First-principles data

crystal; symmetry; system; theory; remark; result
V6RuPd; Pm-3; neutral Va_Ru, 32-atom supercell, referenced to the pure elements; r²SCAN; -; E_form 4.64 eV
ordered TiFeRhGa0.5Al0.5; P-4m2; neutral Ti_Fe, 32 atoms per supercell; GAM; doubtful: the moment doesn't fit the electron count, so bands are partly filled on this k-mesh; calculated gap between the highest occupied and lowest unoccupied levels 0.000 eV
NiTa2O6; P42/mnm; -; PBEsol+DMFT; -; "highest long-lived on-site d-electron moment in the paramagnetic (PM) phase 1.848 Bohr magnetons; highest instantaneous on-site magnetic moment of the d electrons 1.894 Bohr magnetons"
D024 TiPt3; P63/mmc; Hf substituting for Ti (site 2 of 2), 1 in 8; GGA-PBEsol; -; density of states within about 0.4 eV of the Fermi energy 0.501 states/eV per atom
HfTa4Nb2C7; C2/m; -; MS0; -; density of states within about 0.4 eV of the Fermi energy 0.296 states/eV per atom
YAuBi2; P4/mmm; In_Bi, 1/16 substitution; BEEF-vdW; -; density of states within about 0.4 eV of the Fermi energy 0.468 states/eV per atom
ordered HgS0.4Se0.6; Cm; -; r²SCAN; -; Hg–neighbour distance averaged over the 4 closest atoms 2.638 angstrom
SrMoF6; R-3; Sb_Mo, 1/4 substitution; GGA-PBEsol; -; "density of states within about 0.4 eV of the Fermi energy 0.427 states/eV per atom; spin polarization near the Fermi level 89.52 %; total magnetic moment per cell 5.003 Bohr magnetons; maximum local spin moment 1.005 Bohr magnetons"